Task: estimate the r²SCAN+rVV10 result for Si₂Cl₆ adsorbed on an amorphous HfO₂ surface carrying 6.7 F per nm² (coverage 0.84 per nm², intact) (remark: one small patch, and a learned potential made the glass; the surface is metastable, as it has a lower form; at best metastable, as a reacted form is lower in r2SCAN+rVV10).
Answer: shortest Cl(adsorbate)-Hf(surface) bond length 2.91 Å, largest Δr(Si–Cl) upon adsorption 0.035 Å and largest change in Si-Si bond length on adsorption 0.027 Å

Task: estimate the B3LYP-D4/C-PCM result for the second reaction intermediate for cleavage of the Si–N bond in SiF₃-N(SiH₃)₂ (silicon nitride cluster model) by HF₂⁻ in aqueous solution (2 further explicit waters, etchant at 1 mol/L, associative path; at this point: adduct).
Answer: d(Si–N) for the bond to the leaving group 1.824 Å

Q: What does harmonic transition-state theory on r²SCAN+rVV10//rev-vdW-DF2 give for the reaction Mo((CH3)3CN)2(N(CH3)2)2* → Mo((CH3)3CN)2(N(CH3)2)* + N(CH3)2* on Si-terminated tetragonal MoSi2(112) precovered with 3.6 I per nm² (1.65 nm² cell) (remark: the same calculation in rev-vdW-DF2 missed its lab check on clean surfaces' barriers; any barrier to entering the layer is left out; no saddle was found on the path; may be too fast, as any rise to the separated fragments isn't counted)?
A: The log10 of the reactive sticking coefficient at 300 °C, neglecting site blocking by the layer is 0.0.

Task: estimate the hybrid DFT (HSE06) result for Nb on Zr's site next to a vacancy of O in monoclinic ZrO2 (P21/c) (charge -2, spin 1/2, on the O site with 4 Zr at a mean 2.21 Å, about C1 symmetry, nucleus: Nb with 6 O at 2.07 to 2.36 Å, part of the defect and with the most spin).
Answer: integrated spin magnetization in the atom's Voronoi volume 0.886 electrons, s contribution to the site's PAW-sphere spin magnetisation 0.007 electrons, integrated p spin density inside the atomic PAW sphere 0.008 electrons and d-orbital spin population in the atom's PAW sphere 0.797 electrons

Task: estimate the r²SCAN+rVV10 result for the band of the Hf-N stretch of N bonded to two C and Hf (mixed with the skeletal bend at N bonded to two C and Hf; the lower in wavenumber of 2 such; one mode per cell) at the reacting site after the step Al-O-H* + Hf(NMe2)4 → Al-O-Hf(NMe2)3* + HNMe2 (earlier: AlMe3 monomer binds at O-H and loses Me as CH4, then H2O replaces the grafted group's Me with OH, releasing CH4 (twice)) on α-cristobalite SiO₂(101) surface with 4.9 single silanol groups per nm² (1.6 nm² cell) (remark: the product may have lower forms).
Answer: ⟨d⟩ of the stretching bonds 2.118 Å, Cartesian interatomic force constant along the bond 12.2 eV/Å² and weight of the assigned motion in the band 39 %

Task: estimate the r²SCAN+rVV10 result for the reaction O-H* + Ta(NtBu)(NMe2)3 → O-Ta(NtBu)(NMe2)2* + HNMe2 (first ligand exchange) on hydroxylated α-Al₂O₃(0001) surface with 15.3 nm⁻² of bridging OH (1.37 nm² cell).
Answer: highest occupied level of the slab relative to the vacuum level before the reaction -5.57 eV, lowest unoccupied eigenvalue of the slab prior to the step (E_vac = 0) -0.60 eV and μz(TS) − μz(initial surface) per cell with z pointing out of the surface -0.15 e Å

Q: What does rev-vdW-DF2 give for an ordered monolayer of the carboxylic acid C13H10O2 (R-COOH → RCOO* + H*, R = biphenyl-4-yl, H* on a surface anion) on bare rutile TiO2(110) (3.49 molecules per nm², 2 per cell) (remark: this kind of calculation missed its lab check; sensitive to the slab's thickness)?
A: The monolayer height, measured from the uncoated surface's highest atom to the molecules' highest atom with H omitted is 8.6 Å.

Q: What does r²SCAN ΔSCF on r²SCAN+rVV10 geometries give for a surface Rh atom (bonded to 9 Rh, and to Cl of the adsorbate; level with the adsorbate-free surface's top heavy atom; one of 5 alike) beside reacted GaCl3 (split into ClGa (on Rh) and 2 × Cl (on Rh)) on clean Rh(111) (coverage 1.01 per nm²) (remark: its lab check passed, but had no case like this; other products may be lower)?
A: The BE(Rh 3d5/2) relative to the Fermi edge with single-line experimental calibration is 306.93 eV, the XPS chemical shift of Rh 3d5/2 from the substrate component is -0.29 eV, the initial-state term of ΔEB(Rh 3d5/2) relative to the substrate line is -0.36 eV and the final-state (screening) contribution to the Rh 3d5/2 binding energy shift from the substrate line is 0.07 eV.

Q: What does DFT (r2SCAN) give for a Fe substitutional on Ga complexed with a Ge substitutional on Ga (FeGa–GeGa) in alpha-gallium nitride (net spin 5 μB at charge +1 and 4 μB at charge 0)?
A: The configuration-coordinate difference ΔQ between the q = +1 and q = 0 equilibrium geometries is 0.89 amu^½ Å and the maximum atomic displacement between charge states +1 and 0 is 0.07 Å.

Q: What does r²SCAN+rVV10 give for the band of the Si-H stretch of SiH bonded to Ge and two Si (one mode per cell) beside the reacting site before the step SiH4(g) → SiH3* + H* (at two bonded surface atoms (bare Ge and bare Ge)) on otherwise H-covered Si(110) (1.3 nm² cell)?
A: The harmonic wavenumber is 2129 cm^-1, the ν_anh (Morse estimate) is 2048 cm^-1 and the vibrational wavenumber in the harmonic approximation with hydrogen exchanged for deuterium is 1531 cm^-1.

Q: What does DFT (r2SCAN) give for an O atom (bonded to 2 In and 2 Zn; 4.00 Å from the defect) at an O vacancy (charge 0; the missing O was bonded to 1 In and 2 Zn; nearest metals Zn at 1.7 Å, In at 1.8 Å, Zn at 2.4 Å, In at 3.5 Å and In at 3.5 Å) in a-InZnO (In:Zn = 2:1) (remark: not checked against measurements; a learned potential made the glass; includes a lasting rearrangement of the glass; with the core hole its sign may differ)?
A: The O 1s BE shift (initial state only) vs. mean O BE of the defect-free film is 0.15 eV and the initial-state O 1s core-level binding energy shift relative to the same atom in the defect-free structure is 0.13 eV.

Q: What does DD-r²SCAN give for Sn on Ga's site next to a vacancy of As in zinc-blende GaAs (F-43m) (in its lowest form at each charge)?
A: The (0/2+) charge transition level above the VBM is 0.62 eV, the pressure coefficient of ε(+2/0) − EV is -55 meV/GPa and the shift per unit pressure of the (+2/0) trap depth measured from the conduction band edge, EC − ET is 169 meV/GPa.